{"compound": "(01-12) surface of α-AlF3 at its pentacoordinate site", "system": "ligand transfer F* + AlCl(CH3)2 → Cl* + AlF(CH3)2, which hands Cl to a top Al atom (originally bonded to 5 F), 1.92 nm² slab cell", "method": "r2SCAN+rVV10", "remark": "not checked against measurements", "initial-state adsorption energy E_ads (negative values indicate binding) [eV]": -2.23}
{"compound": "4H-silicon carbide", "system": "V_C–O_C pair, hk configuration on C sites, total magnetic moment 1 μ_B for q = +1 and 0 μ_B for q = 0", "method": "HSE", "remark": "from an extrapolated curve; such barriers missed their lab check, and real ones can be far lower", "classical hole capture barrier at charge 0 from the configuration coordinate diagram [eV]": 1.50}
{"compound": "one silver atom incorporated on the nickel sublattice of NiSi at 1.6 Å below the Ni/Si-terminated (010) face", "system": "lattice parameters b < a < c", "method": "rev-vdW-DF2", "remark": "this method missed its lab check on pure metals; metastable, as the impurity lies lower away from the site", "ΔE for host + Ag(s) → host with Ag replacing one Ni + Ni(s, ferromagnetic) [eV]": 2.20, "segregation energy ΔE_seg referenced to a like site 5.0 Å beneath the surface (negative values favour this site) [eV]": -0.11}
{"compound": "a free-standing (-111) film of 6 cation layers cut from monoclinic (P21/c) HfO2", "system": "with 2 H2O taken up on each face, doped with 1 La for Hf and 1 interstitial H per 44 Å² cell, dopants in the second cation layer", "method": "PBEsol on r2SCAN+rVV10 geometries", "remark": "the same calculation in r2SCAN+rVV10 missed its lab check", "segregation energy E_seg relative to the centre of the film (negative if favourable) [eV per La]": -0.102}